DFT results

[r²SCAN] Ge (Fd-3m), Ge-site Mn impurity at the 30-degree Shockley partial dislocation, Burgers vector 1/6⟨112⟩, line along ⟨110⟩, glide plane (111), core structure: glide set, with its core atoms paired along the line, one defect per 16.1 Å of line (remark: not checked against measurements): charge transition level ε(0/-1) in the bulk, relative to the VBM = 0.13 eV, charge transition level ε(-1/-2) in the bulk, relative to the VBM = 0.29 eV
[r²SCAN] SiC (F-43m), O_i at the 90° C-core Shockley partial, Burgers vector 1/6⟨112⟩, line along ⟨110⟩, glide plane (111), core structure: glide set, with the double-period reconstruction, one defect per 12.3 Å of line (remark: not checked against measurements): (+2/+1) transition level above the bulk valence band maximum for the defect at the dislocation core = 1.11 eV
[r²SCAN] GaAs (F-43m), substitutional Au on the Ga site at the As-core undissociated 60° dislocation, Burgers vector 1/2⟨110⟩, line along ⟨110⟩, glide plane (111), core structure: glide set, with a 5/7 ring and a single period, one defect per 16.0 Å of line (remark: not checked against measurements): (+2/+1) transition level above the bulk valence band maximum for the defect at the dislocation core = 0.23 eV, (+1/0) transition level above the bulk valence band maximum for the defect at the dislocation core = 0.26 eV, (0/-2) transition level above the bulk valence band maximum for the defect at the dislocation core = 0.68 eV, charge transition level ε(+1/0) in the bulk, relative to the VBM = 0.02 eV, charge transition level ε(0/-1) in the bulk, relative to the VBM = 0.27 eV, charge transition level ε(-1/-2) in the bulk, relative to the VBM = 0.57 eV
[r²SCAN] Si (Fd-3m), interstitial Ag at the Lomer edge dislocation, Burgers vector 1/2⟨110⟩, line along ⟨110⟩, glide plane (001), core structure: 5/7 ring, one defect per 15.4 Å of line (remark: not checked against measurements; the crystal between the cell's cores is strongly sheared): (+1/0) transition level above the bulk valence band maximum for the defect at the dislocation core = 0.47 eV
[r²SCAN] C (Fd-3m), Na interstitial at the Lomer dislocation, Burgers vector 1/2⟨110⟩, line along ⟨110⟩, glide plane (001), core structure: 5/7 ring, one defect per 10.1 Å of line (remark: not checked against measurements; the crystal between the cell's cores is strongly sheared): (+1/0) transition level above the bulk valence band maximum for the defect at the dislocation core = 1.52 eV, (0/-1) transition level above the bulk valence band maximum for the defect at the dislocation core = 2.46 eV, charge transition level ε(+1/0) in the bulk, relative to the VBM = 3.20 eV, charge transition level ε(0/-1) in the bulk, relative to the VBM = 3.87 eV
[r²SCAN] AlAs (F-43m), interstitial Cu at the Al core of the 90° Shockley partial, Burgers vector 1/6⟨112⟩, line along ⟨110⟩, glide plane (111), core structure: glide set, with the double-period reconstruction, one defect per 16.1 Å of line (remark: not checked against measurements): charge transition level ε(+1/-1) in the bulk, relative to the VBM = 1.80 eV
[r²SCAN] GaP (F-43m), Ga vacancy at the P core of the Lomer edge dislocation, Burgers vector 1/2⟨110⟩, line along ⟨110⟩, glide plane (001), core structure: 5/7 ring, one defect per 15.4 Å of line (remark: not checked against measurements; includes the potential of a charged line, which depends on the cell; the crystal between the cell's cores is strongly sheared): (-1/-3) transition level above the bulk valence band maximum for the defect at the dislocation core = 0.90 eV
[r²SCAN] GaN (P6_3mc), N-site O at an a-type TED, Burgers vector 1/3⟨11-20⟩, line along [0001], glide plane (1-100), core structure: 8 ring, one defect per 10.4 Å of line (remark: not checked against measurements): (+1/-1) transition level above the bulk valence band maximum for the defect at the dislocation core = 1.41 eV
[r²SCAN] InP (F-43m), Sn_In at the P core of the 30° Shockley partial dislocation, Burgers vector 1/6⟨112⟩, line along ⟨110⟩, glide plane (111), core structure: glide set, with its core atoms paired along the line, one defect per 16.7 Å of line (remark: not checked against measurements; includes the potential of a charged line, which depends on the cell): (+1/-1) transition level above the bulk valence band maximum for the defect at the dislocation core = 0.74 eV
[r²SCAN] CdTe (F-43m), interstitial Ag at the Te core of the Frank partial of interstitial type, Burgers vector 1/3⟨111⟩, line along ⟨110⟩, fault plane (111), lowest core structure found, one defect per 18.5 Å of line (remark: not checked against measurements; includes the potential of a charged line, which depends on the cell): (+1/0) transition level above the bulk valence band maximum for the defect at the dislocation core = 0.62 eV, (0/-1) transition level above the bulk valence band maximum for the defect at the dislocation core = 0.82 eV
[r²SCAN] ZnS (F-43m), Ag_i at the 30° Zn-core Shockley partial, Burgers vector 1/6⟨112⟩, line along ⟨110⟩, glide plane (111), core structure: glide set, unreconstructed, one defect per 15.2 Å of line (remark: not checked against measurements; includes the potential of a charged line, which depends on the cell): (+1/-1) transition level above the bulk valence band maximum for the defect at the dislocation core = 1.28 eV
[HSE06 on r2SCAN geometries] AlP (F-43m), Mg_Al substitutional defect at a 30° Shockley partial with Al core, Burgers vector 1/6⟨112⟩, line along ⟨110⟩, glide plane (111), core structure: glide set, with its core atoms paired along the line, one defect per 15.5 Å of line (remark: not checked against measurements; includes the potential of a charged line, which depends on the cell): (+1/-1) transition level above the bulk valence band maximum for the defect at the dislocation core = 1.71 eV